First-principles data

crystal & symmetry & theory & G-modulus [GPa] & Young's modulus of elasticity [GPa] & measured \\
\hline
BaTi₁₅C₁₂S₆ & P3̄1m, #162 & DFT-r2SCAN & 76 & 192 & - \\
Cu₅Zr₁₂N₁₈ & P6̄2m, #189 & DFT-PBEsol & 39 & 109 & - \\
CuZn₂GaTe₄ & P222₁, #17 & DFT-r2SCAN & 27 & 68 & - \\
LaRuSi₃ & I4mm, #107 & DFT-r2SCAN & 66 & 167 & - \\
BaSrZrWO₄N₂ & Cc, #9 & r2SCAN+rVV10 & 56 & 148 & - \\
WAs₂O₇ & C2, #5 & r2SCAN+U & 18 & 44 & - \\
Zr19N20 & R3m & DFT-r2SCAN & 166 & 407 & - \\
PbCeGe₂O₈ & I4̄, #82 & DFT-r2SCAN & 53 & 144 & - \\
Mg24CrV5O30 & P-1 & r2SCAN+U & 104 & 259 & - \\
CoNiSi₂ & P2₁, #4 & DFT-PBEsol & 96 & 253 & - \\
HoMg₂ & P6₃/mmc, #194 & DFT-r2SCAN & 27 & 68 & - \\
Zr5Si3O & P63/mcm & DFT-r2SCAN & 104 & 256 & - \\
LiBeGa₃As₄ & I222, #23 & DFT-r2SCAN & 52 & 125 & - \\
NiAlSi & F4̄3m, #216 & DFT-r2SCAN & 71 & 185 & - \\
Al₂TeS₂ & I4₁md, #109 & r2SCAN+rVV10 & 24 & 58 & - \\
AsP & Pnnm & r2SCAN+rVV10 & 21 & 51 & - \\
Na₂CaAl₂SiO₄(PO₄)₂ & I4₁/acd, #142 & DFT-r2SCAN & 94 & 234 & - \\
V2W3O12 & Pbcn & DFT-r2SCAN & 31 & 75 & - \\
Mg₅Zn₂AlSbTe₇ & Pmm2, #25 & r2SCAN+rVV10 & 17 & 45 & - \\
Hg₅Te₄Se & R3m, #160 & r2SCAN+rVV10 & 13 & 35 & - \\
MnAl₂SnN₄ & I4̄, #82 & DFT-r2SCAN & 88 & 226 & - \\
Rb4Nb12O19 & I4/mmm & DFT-r2SCAN & 72 & 184 & - \\
Ba₂CdTe₃ & Pnma, #62 & r2SCAN+rVV10 & 17 & 45 & - \\
ScAlSe₃ & C2/m, #12 & DFT-r2SCAN & 29 & 76 & - \\
β-LiPb & Pm-3m & DFT-r2SCAN & 11 & 29 & - \\
NdRuSi₂ & P2₁/m, #11 & DFT-r2SCAN & 67 & 172 & - \\
LuPdIn & P-62m & DFT-r2SCAN & 32 & 88 & - \\
MgWN₂ & P6̄m2, #187 & DFT-r2SCAN & 168 & 419 & - \\
Pt2GeSi & Pmc21 & DFT-r2SCAN & 66 & 176 & - \\
TlBiO₃ & R3̄, #148 & r2SCAN+rVV10 & 19 & 49 & - \\
moly disulfide & C2/m, #12 & r2SCAN+D4 & 32 & 80 & MoS2 (phase not stated): Young's modulus = 270 GPa (single and few-layer) \\
niobium tetratelluride & P4/mcc, #124 & r2SCAN+rVV10 & 25 & 63 & - \\